Calculated properties

According to HSE, HfTi2N2 (No. 71) (under an applied pressure of 7.5 GPa) has a N(E) within ~0.2 eV of EF of 0.284 states/eV per atom.
According to AM05, Ti2Rh (I4/mmm) (remark: doubtful: the average over energy may be far from the value at the Fermi level itself, and can even change the other way) has a N(E) within ~0.2 eV of EF of 0.483 states/eV per atom.
At the HSE level, RuLiO3 (No. 47) shows a N(E) within ~0.2 eV of EF of 0.241 states/eV per atom.
According to LDA, MnGaSi (No. 139) has a N(E) within ~0.2 eV of EF of 0.635 states/eV per atom.
According to HSE, CuNbAl2 (No. 123) has a N(E) within ~0.2 eV of EF of 0.177 states/eV per atom and an average band velocity magnitude at EF of 8.531 10⁵ m/s.
According to HSE, MoV5 (No. 65) has a N(E) within ~0.2 eV of EF of 0.978 states/eV per atom.
At the HSE level, ScAgGa (No. 187) shows a N(E) within ~0.2 eV of EF of 0.502 states/eV per atom, an average band velocity magnitude at EF of 5.457 10⁵ m/s, an isotropic shear modulus μ (Hill approximation) of 52.63 GPa, a Hill Young's modulus EH of 132.0 GPa, a c11 of 189.7 GPa and a c12 of 66.85 GPa.
According to HSE, NbW3 (No. 225) has a N(E) within ~0.2 eV of EF of 0.302 states/eV per atom and an average band velocity magnitude at EF of 9.478 10⁵ m/s.
At the WC level, Au2HgSnS3Te (No. 8) shows a N(E) within ~0.2 eV of EF of 0.114 states/eV per atom.
According to r2SCAN+SOC, Sn2GeSi (No. 187) has a N(E) within ~0.2 eV of EF of 0.012 states/eV per atom.
At the AM05 level, TiPdCuIn (No. 216) shows a N(E) within ~0.2 eV of EF of 0.493 states/eV per atom and an average band velocity magnitude at EF of 3.336 10⁵ m/s.
According to HISS, MoRh2Al (I4/mmm) has a N(E) within ~0.2 eV of EF of 0.178 states/eV per atom, a spin polarization near the Fermi level of 33.03 % and a maximum local spin moment of 0.573 Bohr magnetons.
According to GGA-PBEsol, ZnRh2Pt (No. 139) (remark: doubtful: the average over energy may be far from the value at the Fermi level itself, and can even change the other way) has a N(E) within ~0.2 eV of EF of 1.050 states/eV per atom.
According to GGA-PBEsol, InAuSb2 (No. 156) has a N(E) within ~0.2 eV of EF of 0.537 states/eV per atom, an average band velocity magnitude at EF of 6.472 10⁵ m/s, a c11 of 46.65 GPa, a c12 of 46.02 GPa, a c13 of 50.93 GPa and a c33 of 94.20 GPa.
According to GGA-PBEsol, Sr2Si3Al5 (No. 115) (with the lattice vectors of Sr2Ga3Al5) (remark: doubtful) has a N(E) within ~0.2 eV of EF of 0.391 states/eV per atom.
According to SCAN, Pd2B (No. 58) (under biaxial strain of -1.2% in the (100) plane) has a N(E) within ~0.2 eV of EF of 0.255 states/eV per atom.
According to LDA, Sc4SeTe5 (No. 166) has a N(E) within ~0.2 eV of EF of 0.106 states/eV per atom.
According to HSE, TaGe (Cmcm) (on the lattice of HfGe) has a N(E) within ~0.2 eV of EF of 0.505 states/eV per atom.
At the mBEEF level, PdPtSn4 (No. 123) shows a N(E) within ~0.2 eV of EF of 0.326 states/eV per atom.
At the HSE level, ScZrRuRh (F-43m) shows a N(E) within ~0.2 eV of EF of 0.223 states/eV per atom.
At the r2SCAN+SOC level, TiIr (No. 63) shows a N(E) within ~0.2 eV of EF of 0.751 states/eV per atom.
At the HSE level, HfCuGa2 (No. 123) (with the lattice vectors of TaCuGa2) shows a N(E) within ~0.2 eV of EF of 0.224 states/eV per atom and an average band velocity magnitude at EF of 8.909 10⁵ m/s.
According to WC, Sc2Au4ZnGa (No. 123) (with the lattice vectors of Sc2Rh4ZnGa) has a N(E) within ~0.2 eV of EF of 0.418 states/eV per atom.
According to vdW-DF2, RhPd3 (I4/mmm) has a N(E) within ~0.2 eV of EF of 1.589 states/eV per atom, an average band velocity magnitude at EF of 2.736 10⁵ m/s, a spin polarization near the Fermi level of -15.67 % and a maximum local spin moment of 1.157 Bohr magnetons.